At the HSE06 hybrid DFT level, the (Si_B + Hᵢ) complex in boron nitride (BN) (F4̄3m, #216) (remark: shallow levels aren't counted) shows a highest stable charge state of 2 e and a minimum stable defect charge q of 0 e.
At the HSE06 hybrid DFT level, the (Be_Al + Ca_Al) complex in wurtzite aluminum nitride (remark: the host may rearrange around Be_Al–Ca_Al(+2); shallow levels aren't counted) shows a highest stable charge state of 2 e.
At the HSE06 hybrid DFT level, the (Si_La + Zr_La) complex in hexagonal lanthanum oxide (remark: the host may rearrange around Si_La–Zr_La(+3); shallow levels aren't counted) shows a highest stable charge state of 3 e.
According to HSE06 hybrid DFT, the (Al_Ge + Ga_Ge) complex in tetragonal germanium dioxide (remark: the host may rearrange around Al_Ge–Ga_Ge(+1); shallow levels aren't counted) has a highest stable charge state of 1 e.